Relaxed structures from a DFT study of CH2OH adsorbed on Ru(10-15) precovered with 1.8 (EtCp) per nm²

They can include metastable forms and reference structures, such as a clean host or a free molecule. Learned potentials proposed many of the starting structures, and made any amorphous part.

A slab (C22H30ORu100), relaxed in rev-vdW-DF2 with the first 50 atoms held:
153
Lattice="14.2115 0 0 -6.4626 11.9131 0 0 0 25" pbc="T T F"
Ru 7.378 0.919 6
Ru 6.086 3.301 6
Ru 4.793 5.684 6
Ru 3.501 8.067 6
Ru 2.208 10.449 6
Ru 0.273 0.148 6.134
Ru -1.02 2.53 6.134
Ru -2.312 4.913 6.134
Ru -3.605 7.296 6.134
Ru -4.897 9.678 6.134
Ru 4.793 1.058 6.803
Ru 3.501 3.441 6.803
Ru 2.208 5.824 6.803
Ru 0.916 8.206 6.803
Ru -0.377 10.589 6.803
Ru 11.899 0.287 6.937
Ru 10.607 2.67 6.937
Ru 9.314 5.053 6.937
Ru 8.022 7.435 6.937
Ru 6.729 9.818 6.937
Ru 2.208 1.198 7.607
Ru 0.916 3.581 7.607
Ru -0.377 5.963 7.607
Ru -1.669 8.346 7.607
Ru -2.962 10.729 7.607
Ru 9.314 0.427 7.741
Ru 8.022 2.81 7.741
Ru 6.729 5.192 7.741
Ru 5.437 7.575 7.741
Ru 4.144 9.957 7.741
Ru -0.377 1.338 8.411
Ru -1.669 3.72 8.411
Ru -2.962 6.103 8.411
Ru -4.254 8.485 8.411
Ru -5.547 10.868 8.411
Ru 6.729 0.567 8.544
Ru 5.437 2.949 8.544
Ru 4.144 5.332 8.544
Ru 2.852 7.714 8.544
Ru 1.559 10.097 8.544
Ru 11.25 1.477 9.214
Ru 9.957 3.86 9.214
Ru 8.665 6.242 9.214
Ru 7.372 8.625 9.214
Ru 6.08 11.008 9.214
Ru 4.144 0.706 9.348
Ru 2.852 3.089 9.348
Ru 1.559 5.471 9.348
Ru 0.267 7.854 9.348
Ru -1.026 10.237 9.348
Ru 8.669 1.626 10.01
Ru 7.383 4.001 10.015
Ru 6.084 6.385 10.008
Ru 4.786 8.766 10.016
Ru 3.498 11.152 10.008
Ru 1.57 0.846 10.131
Ru 0.273 3.237 10.114
Ru -1.018 5.615 10.125
Ru -2.31 7.999 10.116
Ru -3.601 10.383 10.13
Ru 6.079 1.762 10.788
Ru 4.794 4.15 10.789
Ru 3.501 6.525 10.787
Ru 2.197 8.914 10.772
Ru 0.908 11.297 10.789
Ru 13.186 0.986 10.936
Ru 9.305 8.131 10.934
Ru 11.889 3.351 10.957
Ru 10.586 5.749 10.951
Ru 8.002 10.512 10.953
Ru 3.48 1.887 11.621
Ru 2.186 4.271 11.637
Ru 0.872 6.628 11.608
Ru -0.399 9.032 11.633
Ru -1.693 11.415 11.648
Ru 10.579 1.115 11.715
Ru 9.293 3.497 11.733
Ru 7.994 5.88 11.723
Ru 6.701 8.265 11.702
Ru 5.423 10.645 11.696
Ru 0.915 2.047 12.311
Ru -0.423 4.421 12.331
Ru -1.685 6.766 12.322
Ru -2.972 9.176 12.319
Ru -4.292 11.56 12.335
Ru 7.957 1.248 12.478
Ru 6.696 3.641 12.466
Ru 5.421 5.982 12.466
Ru 4.113 8.421 12.543
Ru 2.792 10.807 12.46
Ru 11.3 4.592 13.085
Ru 8.729 9.311 13.137
Ru 7.393 11.789 13.138
Ru 12.595 2.206 13.167
Ru 10.03 6.973 13.153
Ru 1.526 8.552 13.23
Ru 0.298 10.985 13.219
Ru 5.503 1.391 13.289
Ru 4.159 3.792 13.254
Ru 2.879 6.169 13.259
H 2.97 1.451 14.611
H 6.821 6.207 14.661
C 4.56 8.114 14.717
C 3.707 9.262 14.73
H 5.641 8.166 14.83
H 4.072 10.286 14.825
H 10.675 0.666 14.866
C 11.736 0.903 14.942
C 4.628 2.394 14.963
H 8.475 4.37 15.039
C 6.35 11.824 15.031
H 1.244 3.273 15.096
H 4.323 3.53 15.127
C 3.747 6.937 15.087
C -3.484 8.111 15.052
C -4.442 9.233 15.08
C -0.177 0.656 15.23
H -2.411 8.232 15.192
C 8.453 8.65 15.21
C 2.349 8.878 15.156
C -0.53 2.083 15.335
C 12.253 2.185 15.315
H -0.613 4.957 15.283
C 10.008 6.896 15.323
C 8.609 7.199 15.278
C 2.382 7.413 15.254
H 6.178 10.791 15.339
O 3.588 1.532 15.377
H -0.447 9.423 15.366
H -4.15 10.233 15.404
H 11.662 3.042 15.639
C 7.492 6.243 15.551
H 7.581 9.156 15.631
H 0.738 0.265 15.681
H 5.454 2.302 15.692
H 10.441 5.964 15.684
H 4.162 6.1 15.654
H 1.623 10.802 15.734
C 0.434 3.122 15.835
H 1.611 6.846 15.775
C 7.924 4.819 15.883
H 7.044 4.187 16.072
C 1.571 9.761 16.11
C -0.193 4.469 16.181
C 0.109 9.367 16.32
H 6.875 6.659 16.37
H 0.565 5.141 16.609
H 0.934 2.702 16.728
H 0.013 8.337 16.7
H 8.563 4.785 16.779
H -0.998 4.362 16.925
H -0.38 10.04 17.038
H 2.094 9.76 17.087

A slab (C22H30ORu100), relaxed in rev-vdW-DF2 with the first 50 atoms held:
153
Lattice="14.2115 0 0 -6.4626 11.9131 0 0 0 25" pbc="T T F"
Ru 7.378 0.919 6
Ru 6.086 3.301 6
Ru 4.793 5.684 6
Ru 3.501 8.067 6
Ru 2.208 10.449 6
Ru 0.273 0.148 6.134
Ru -1.02 2.53 6.134
Ru -2.312 4.913 6.134
Ru -3.605 7.296 6.134
Ru -4.897 9.678 6.134
Ru 4.793 1.058 6.803
Ru 3.501 3.441 6.803
Ru 2.208 5.824 6.803
Ru 0.916 8.206 6.803
Ru -0.377 10.589 6.803
Ru 11.899 0.287 6.937
Ru 10.607 2.67 6.937
Ru 9.314 5.053 6.937
Ru 8.022 7.435 6.937
Ru 6.729 9.818 6.937
Ru 2.208 1.198 7.607
Ru 0.916 3.581 7.607
Ru -0.377 5.963 7.607
Ru -1.669 8.346 7.607
Ru -2.962 10.729 7.607
Ru 9.314 0.427 7.741
Ru 8.022 2.81 7.741
Ru 6.729 5.192 7.741
Ru 5.437 7.575 7.741
Ru 4.144 9.957 7.741
Ru -0.377 1.338 8.411
Ru -1.669 3.72 8.411
Ru -2.962 6.103 8.411
Ru -4.254 8.485 8.411
Ru -5.547 10.868 8.411
Ru 6.729 0.567 8.544
Ru 5.437 2.949 8.544
Ru 4.144 5.332 8.544
Ru 2.852 7.714 8.544
Ru 1.559 10.097 8.544
Ru 11.25 1.477 9.214
Ru 9.957 3.86 9.214
Ru 8.665 6.242 9.214
Ru 7.372 8.625 9.214
Ru 6.08 11.008 9.214
Ru 4.144 0.706 9.348
Ru 2.852 3.089 9.348
Ru 1.559 5.471 9.348
Ru 0.267 7.854 9.348
Ru -1.026 10.237 9.348
Ru 8.671 1.622 10.007
Ru 7.373 4 10.027
Ru 6.088 6.38 10.011
Ru 4.787 8.768 10.021
Ru 3.5 11.148 10.016
Ru 1.56 0.849 10.117
Ru 0.275 3.224 10.123
Ru -1.014 5.612 10.122
Ru -2.308 7.999 10.128
Ru -3.601 10.379 10.112
Ru 6.084 1.761 10.775
Ru 4.792 4.141 10.779
Ru 3.498 6.526 10.786
Ru 2.187 8.898 10.819
Ru 0.916 11.284 10.776
Ru 11.899 3.377 10.933
Ru 10.592 5.745 10.938
Ru 9.294 8.137 10.942
Ru 8.01 10.505 10.941
Ru 13.175 0.987 10.966
Ru 3.446 1.872 11.608
Ru 2.181 4.259 11.633
Ru 0.892 6.656 11.625
Ru -0.394 9.027 11.636
Ru -1.695 11.403 11.639
Ru 10.591 1.12 11.712
Ru 9.296 3.503 11.702
Ru 8.015 5.887 11.708
Ru 6.705 8.254 11.715
Ru 5.417 10.645 11.72
Ru 0.894 2.008 12.344
Ru -0.371 4.417 12.315
Ru -1.717 6.799 12.328
Ru -3.023 9.162 12.34
Ru -4.287 11.549 12.33
Ru 7.996 1.214 12.455
Ru 5.375 6.046 12.461
Ru 4.138 8.397 12.467
Ru 2.819 10.809 12.459
Ru 6.718 3.647 12.58
Ru 11.32 4.572 13.131
Ru 9.999 6.973 13.091
Ru 8.704 9.35 13.12
Ru 7.488 11.698 13.121
Ru 5.439 1.38 13.222
Ru 12.58 2.223 13.181
Ru 4.138 3.79 13.241
Ru 2.903 6.131 13.232
Ru 0.302 10.982 13.198
Ru 1.623 8.607 13.448
H 6.566 8.838 14.305
H 8.157 5.712 14.669
C 7.217 3.028 14.755
C 6.543 4.29 14.808
H 6.565 6.437 14.831
O 7.273 9.299 14.841
H 8.294 2.919 14.872
H -1.03 10.339 14.95
C 6.904 10.718 14.883
H 10.285 1.604 14.988
C 11.052 2.377 15.022
H 0.792 4.308 14.978
C 6.27 1.949 15.093
C 10.784 3.814 15.08
C 5.119 4.027 15.122
H -0.176 6.797 15.073
C 2.05 7.158 15.14
H 5.821 10.803 15.068
H 1.278 1.857 15.203
C 4.964 2.579 15.233
C -2.148 4.463 15.228
C 7.188 5.596 15.195
C 0.642 7.503 15.198
H -2.219 8.16 15.216
C -1.124 3.42 15.338
H 2.451 6.129 15.324
C 12.428 2.151 15.354
H 9.827 4.242 15.378
C 2.785 8.383 15.386
H 3.866 8.462 15.476
C 0.513 8.894 15.481
H -1.998 5.463 15.636
C 1.845 9.435 15.564
H 6.58 1.076 15.673
H 12.855 1.218 15.713
H 4.121 2.1 15.73
H 4.554 4.724 15.749
H 7.483 11.14 15.722
C 0.284 3.714 15.765
C -0.747 9.655 15.793
H 2.09 10.47 15.796
C 1.135 2.494 16.094
C -1.951 8.77 16.096
H -2.83 9.383 16.34
H 2.128 2.807 16.448
H 0.226 4.379 16.649
H -0.536 10.325 16.645
C 7.386 5.722 16.711
H 0.675 1.881 16.885
H -1.744 8.098 16.944
H 7.847 6.69 16.956
H 8.039 4.921 17.092
H 6.427 5.654 17.248

A slab (C22H30ORu100), relaxed in rev-vdW-DF2 with the first 50 atoms held:
153
Lattice="14.2115 0 0 -6.4626 11.9131 0 0 0 25" pbc="T T F"
Ru 7.378 0.919 6
Ru 6.086 3.301 6
Ru 4.793 5.684 6
Ru 3.501 8.067 6
Ru 2.208 10.449 6
Ru 0.273 0.148 6.134
Ru -1.02 2.53 6.134
Ru -2.312 4.913 6.134
Ru -3.605 7.296 6.134
Ru -4.897 9.678 6.134
Ru 4.793 1.058 6.803
Ru 3.501 3.441 6.803
Ru 2.208 5.824 6.803
Ru 0.916 8.206 6.803
Ru -0.377 10.589 6.803
Ru 11.899 0.287 6.937
Ru 10.607 2.67 6.937
Ru 9.314 5.053 6.937
Ru 8.022 7.435 6.937
Ru 6.729 9.818 6.937
Ru 2.208 1.198 7.607
Ru 0.916 3.581 7.607
Ru -0.377 5.963 7.607
Ru -1.669 8.346 7.607
Ru -2.962 10.729 7.607
Ru 9.314 0.427 7.741
Ru 8.022 2.81 7.741
Ru 6.729 5.192 7.741
Ru 5.437 7.575 7.741
Ru 4.144 9.957 7.741
Ru -0.377 1.338 8.411
Ru -1.669 3.72 8.411
Ru -2.962 6.103 8.411
Ru -4.254 8.485 8.411
Ru -5.547 10.868 8.411
Ru 6.729 0.567 8.544
Ru 5.437 2.949 8.544
Ru 4.144 5.332 8.544
Ru 2.852 7.714 8.544
Ru 1.559 10.097 8.544
Ru 11.25 1.477 9.214
Ru 9.957 3.86 9.214
Ru 8.665 6.242 9.214
Ru 7.372 8.625 9.214
Ru 6.08 11.008 9.214
Ru 4.144 0.706 9.348
Ru 2.852 3.089 9.348
Ru 1.559 5.471 9.348
Ru 0.267 7.854 9.348
Ru -1.026 10.237 9.348
Ru 8.67 1.619 10.014
Ru 7.376 4.003 10.008
Ru 6.088 6.385 10.002
Ru 4.795 8.772 10.012
Ru 3.498 11.15 10.025
Ru 1.573 0.85 10.13
Ru 0.278 3.231 10.116
Ru -1.022 5.62 10.126
Ru -2.31 7.991 10.13
Ru -3.603 10.38 10.114
Ru 6.07 1.761 10.796
Ru 4.805 4.153 10.78
Ru 3.497 6.519 10.785
Ru 2.205 8.916 10.783
Ru 0.905 11.296 10.763
Ru 11.905 3.364 10.929
Ru 9.302 8.135 10.941
Ru 8.005 10.507 10.943
Ru 13.168 0.985 10.956
Ru 10.59 5.74 10.961
Ru 3.488 1.873 11.625
Ru 2.185 4.276 11.639
Ru 0.888 6.644 11.644
Ru -0.42 9.025 11.619
Ru -1.7 11.417 11.638
Ru 10.591 1.124 11.712
Ru 9.28 3.493 11.72
Ru 8.003 5.872 11.71
Ru 6.701 8.261 11.716
Ru 5.425 10.649 11.723
Ru 0.899 2.006 12.332
Ru -0.373 4.427 12.309
Ru -1.708 6.786 12.339
Ru -2.977 9.183 12.317
Ru -4.303 11.565 12.33
Ru 7.939 1.269 12.475
Ru 6.707 3.645 12.459
Ru 5.398 6.018 12.473
Ru 4.115 8.367 12.453
Ru 2.812 10.777 12.54
Ru 12.584 2.214 13.147
Ru 11.301 4.533 13.135
Ru 9.992 7 13.149
Ru 8.71 9.354 13.149
Ru 7.431 11.733 13.089
Ru 4.147 3.823 13.24
Ru 2.909 6.171 13.219
Ru 0.233 10.914 13.25
Ru 5.487 1.439 13.296
Ru 1.592 8.513 13.262
H 6.54 6.476 14.516
C 3.256 10.526 14.704
H 3.14 1.498 14.768
H 4.317 10.752 14.828
C 2.216 11.514 14.823
H 8.86 0.673 14.94
H 0.406 5.124 14.893
C 11.395 2.204 15.036
C 4.761 2.564 14.966
C 10.742 3.52 15.027
H 4.333 3.673 15.096
C -3.757 7.978 15.12
C 2.654 9.223 15.061
C -4.444 9.284 15.126
H 10.864 1.264 15.163
H 9.667 3.652 15.165
H 1.446 2.869 15.292
C 11.764 4.503 15.3
C 9.44 6.964 15.27
C 8.157 7.615 15.312
C 8.359 9.035 15.3
C 1.257 9.448 15.305
C 0.969 10.89 15.261
C 12.784 2.405 15.361
C -1.189 3.811 15.434
H -2.705 7.868 15.388
H 5.504 8.561 15.396
H -3.945 10.217 15.382
H -1.806 10.809 15.449
O 3.842 1.605 15.455
C 6.875 6.891 15.506
H 3.225 8.411 15.505
H 9.578 5.949 15.638
H 7.621 9.762 15.639
H -0.726 1.644 15.702
H 5.605 2.607 15.673
H -2.589 5.509 15.69
C 0.099 4.494 15.758
H 0.609 8.745 15.831
H 6.376 0.669 16.042
C 1.237 3.555 16.128
H 7.061 5.993 16.122
C 5.746 7.733 16.082
H 4.842 7.116 16.2
H 2.16 4.117 16.33
C 0.059 11.52 16.294
C -1.294 10.821 16.424
H -0.097 5.219 16.571
H -1.179 9.781 16.766
H 1 2.951 17.018
H 6.009 8.157 17.063
H -1.941 11.347 17.139
H 0.581 11.501 17.271

A slab (C22H30ORu100), relaxed in rev-vdW-DF2 with the first 50 atoms held:
153
Lattice="14.2115 0 0 -6.4626 11.9131 0 0 0 25" pbc="T T F"
Ru 7.378 0.919 6
Ru 6.086 3.301 6
Ru 4.793 5.684 6
Ru 3.501 8.067 6
Ru 2.208 10.449 6
Ru 0.273 0.148 6.134
Ru -1.02 2.53 6.134
Ru -2.312 4.913 6.134
Ru -3.605 7.296 6.134
Ru -4.897 9.678 6.134
Ru 4.793 1.058 6.803
Ru 3.501 3.441 6.803
Ru 2.208 5.824 6.803
Ru 0.916 8.206 6.803
Ru -0.377 10.589 6.803
Ru 11.899 0.287 6.937
Ru 10.607 2.67 6.937
Ru 9.314 5.053 6.937
Ru 8.022 7.435 6.937
Ru 6.729 9.818 6.937
Ru 2.208 1.198 7.607
Ru 0.916 3.581 7.607
Ru -0.377 5.963 7.607
Ru -1.669 8.346 7.607
Ru -2.962 10.729 7.607
Ru 9.314 0.427 7.741
Ru 8.022 2.81 7.741
Ru 6.729 5.192 7.741
Ru 5.437 7.575 7.741
Ru 4.144 9.957 7.741
Ru -0.377 1.338 8.411
Ru -1.669 3.72 8.411
Ru -2.962 6.103 8.411
Ru -4.254 8.485 8.411
Ru -5.547 10.868 8.411
Ru 6.729 0.567 8.544
Ru 5.437 2.949 8.544
Ru 4.144 5.332 8.544
Ru 2.852 7.714 8.544
Ru 1.559 10.097 8.544
Ru 11.25 1.477 9.214
Ru 9.957 3.86 9.214
Ru 8.665 6.242 9.214
Ru 7.372 8.625 9.214
Ru 6.08 11.008 9.214
Ru 4.144 0.706 9.348
Ru 2.852 3.089 9.348
Ru 1.559 5.471 9.348
Ru 0.267 7.854 9.348
Ru -1.026 10.237 9.348
Ru 8.669 1.626 10.01
Ru 7.382 4.002 10.015
Ru 6.084 6.385 10.009
Ru 4.785 8.766 10.017
Ru 3.497 11.152 10.008
Ru 1.57 0.845 10.131
Ru 0.273 3.237 10.115
Ru -1.018 5.615 10.125
Ru -2.31 7.998 10.116
Ru -3.602 10.383 10.13
Ru 6.079 1.762 10.788
Ru 4.793 4.15 10.79
Ru 3.501 6.525 10.787
Ru 2.197 8.915 10.771
Ru 0.908 11.297 10.789
Ru 13.186 0.986 10.935
Ru 9.305 8.13 10.935
Ru 11.889 3.351 10.957
Ru 10.586 5.748 10.95
Ru 8.002 10.512 10.954
Ru 3.479 1.887 11.621
Ru 2.185 4.271 11.636
Ru 0.871 6.628 11.608
Ru -0.4 9.032 11.632
Ru -1.694 11.415 11.647
Ru 10.579 1.115 11.716
Ru 9.292 3.497 11.733
Ru 7.994 5.88 11.722
Ru 6.701 8.265 11.703
Ru 5.422 10.645 11.696
Ru 0.915 2.046 12.311
Ru -0.423 4.421 12.331
Ru -1.686 6.766 12.322
Ru -2.973 9.176 12.319
Ru -4.292 11.559 12.335
Ru 7.957 1.249 12.478
Ru 6.695 3.641 12.466
Ru 5.42 5.982 12.467
Ru 4.11 8.422 12.542
Ru 2.793 10.808 12.46
Ru 11.3 4.592 13.086
Ru 8.73 9.311 13.138
Ru 7.39 11.787 13.138
Ru 12.595 2.205 13.166
Ru 10.029 6.972 13.153
Ru 1.522 8.552 13.228
Ru 0.297 10.985 13.219
Ru 5.503 1.391 13.289
Ru 4.159 3.792 13.255
Ru 2.878 6.171 13.26
H 2.973 1.438 14.607
H 6.79 6.233 14.652
C 4.545 8.13 14.719
C 3.687 9.274 14.732
H 5.625 8.187 14.835
H 4.047 10.301 14.823
H 10.671 0.692 14.873
C 11.734 0.916 14.943
C 4.625 2.391 14.963
H 8.42 4.377 15.031
C 6.336 11.824 15.028
H 1.274 3.233 15.09
H 4.31 3.524 15.128
C 3.736 6.949 15.088
C -3.493 8.087 15.059
C -4.437 9.221 15.083
C -0.181 0.637 15.231
H -2.42 8.193 15.208
C 8.45 8.656 15.213
C 2.331 8.884 15.157
C -0.514 2.067 15.338
C 12.271 2.19 15.318
H -0.551 4.946 15.281
C 9.981 6.882 15.325
C 8.587 7.204 15.279
C 2.37 7.421 15.255
H -0.468 9.399 15.348
H 6.15 10.79 15.326
O 3.591 1.521 15.374
H -4.133 10.218 15.405
C 7.459 6.26 15.546
H 11.693 3.055 15.644
H 7.585 9.173 15.633
H 0.726 0.233 15.684
H 5.451 2.303 15.692
H 10.399 5.941 15.682
H 4.154 6.114 15.656
H 1.586 10.807 15.718
C 0.465 3.094 15.832
H 1.599 6.851 15.773
C 7.872 4.83 15.874
H 6.983 4.209 16.059
C 1.541 9.767 16.101
C -0.14 4.45 16.179
C 0.082 9.362 16.307
H 6.842 6.681 16.363
H 0.63 5.108 16.606
H 0.963 2.667 16.723
H -0.007 8.338 16.703
H 8.508 4.785 16.773
H -0.946 4.358 16.923
H -0.419 10.042 17.012
H 2.059 9.78 17.081
